Calculated properties

crystal & symmetry & case & method & remark & result \\
\hline
Zr$_4$Sb$_2$AsP & P$\bar{3}$m1 & neutral vacancy on the As sublattice, 32 atoms/cell & r²SCAN & - & density of electronic states g(E) within roughly 0.4 eV on either side of the Fermi level 0.455 states/eV per atom \\
Ga$_6$Al$_2$P$_5$Sb$_3$ & R3m & neutral antisite P on the Al sublattice (site 2 of 2), 48-atom supercell, elemental reference states & r2SCAN+D4+SOC & doubtful: it includes the strain energy of another functional's geometry & energy of formation 2.07 eV \\
CaCu2Al3 & P6/mmm & - & HSEsol & - & calculated E$_g$ 0.00 eV \\
Zr$_6$Fe$_7$ & R$\bar{3}$m & - & DFT-LDA & - & density of electronic states g(E) within roughly 0.4 eV on either side of the Fermi level 1.038 states/eV per atom; spin polarisation in the vicinity of the Fermi level -12.36 %; maximum spin magnetic moment on a single atom 1.731 μB \\
Rh$_2$NiAl$_4$ & R$\bar{3}$m & - & PBEsol+DMFT & - & highest long-lived on-site d-electron moment in the paramagnetic (PM) phase 0.025 μB; largest instantaneous d-shell magnetic moment 1.077 μB; QP mass enhancement 1.078 \\
Cd$_3$Zn$_2$Se$_5$ & Cm & - & HSE & - & V/N 26.5 A^3/atom \\
(010) Li$_3$BrI$_2$ surface & Imm2 & film thickness 13.1 Å & HSE12s & - & electron affinity 2.08 eV \\
Co$_3$Ni$_4$ & I4/mmm & - & GGA-PBEsol & - & density of electronic states g(E) within roughly 0.4 eV on either side of the Fermi level 1.166 states/eV per atom; spin polarisation in the vicinity of the Fermi level -62.13 %; G$_{VRH}$ 117.2 GPa; Young's modulus (Voigt–Reuss–Hill average) 301.9 GPa; C11 436.7 GPa; C12 86.50 GPa \\
CdHgZn$_8$Se$_6$Te$_4$ & C2 & - & Stillinger-Weber (force field) & - & V/N 26.0 A^3/atom \\
(100) ScPt$_2$Zn surface & I$\bar{4}$m2 & film thickness 5.7 Å & GGA-PBEsol & - & vacuum work function 4.46 eV \\
(010) CdZn$_2$Se$_3$ surface & Cc & film thickness 6.1 Å & HSE & - & mean NN distance 2.441 Å; slab thickness d between the centres of the outermost atoms 4.322 Å; shortest interatomic distance 2.388 Å \\
PbCd$_3$Se$_2$Te$_2$ & Cm & - & r2SCAN+rVV10 & - & calculated widest band gap in the vicinity of the Fermi level 1.185 eV; calculated energy gap between occupied and unoccupied states 1.185 eV \\
Ti$_4$Co$_7$Ge$_6$ & Im$\bar{3}$m & Nb replacing Ti, 1 out of 8 & r2SCAN+rVV10 & - & density of electronic states g(E) within roughly 0.4 eV on either side of the Fermi level 0.775 states/eV per atom \\
Al$_2$NP & P3m1 & neutral vacancy on the N sublattice (site 2 of 2), 32-atom supercell, elemental reference states & WC & doubtful: it includes the strain energy of another functional's geometry & energy of formation 3.99 eV \\
LaRhSi$_2$ & P2$_1$/m & neutral vacancy on the La sublattice, 32-atom supercell, elemental reference states & r²SCAN & - & energy of formation 3.91 eV \\
Pb$_8$S$_5$Se$_3$ & P$\bar{1}$ & neutral antisite Pb on the Se sublattice (site 2 of 2), 32 atoms/cell & optB88-vdW & - & calculated energy gap between occupied and unoccupied states 0.000 eV \\
(100) WRh$_2$Cu surface & I4/mmm & film thickness 9.6 Å & HSE & - & density of electronic states g(E) within roughly 0.2 eV on either side of the Fermi level 0.591 states/eV per atom \\
Y$_2$BiSbO$_6$ & R3 & - & HSE12s & - & calculated E$_g$ 4.51 eV \\
Cu2GeS3 & Fdd2 & - & r²SCAN & - & V/N 18.3 A^3/atom \\
Sc$_5$In$_3$N$_8$ & Pmmm & - & HSE & - & calculated widest band gap in the vicinity of the Fermi level 1.847 eV; calculated energy gap between occupied and unoccupied states 1.847 eV \\
SrCuO$_2$ & - & (100) thin film, approx. thickness 9 Å, Co instead of the outermost Cu & r²SCAN & doubtful & spin polarisation in the vicinity of the Fermi level 7.48 % \\
(11$\bar{2}$0) Mn$_2$SnF$_6$ surface & P$\bar{3}$1m & film thickness 8.3 Å & HSE03 & - & ionization potential (IP) 6.40 eV \\
LaScO$_3$ & P2$_1$/m & neutral antisite Sc on the La sublattice, 30 atoms/cell & HSE & - & mean radial displacement of the defect's first coordination shell (positive outward) -0.046 Å; maximum atomic displacement in the host lattice 0.496 Å \\
Ba$_2$PtAl & R3m & - & r²SCAN & doubtful & average Fermi velocity 2.472 10⁵ m/s \\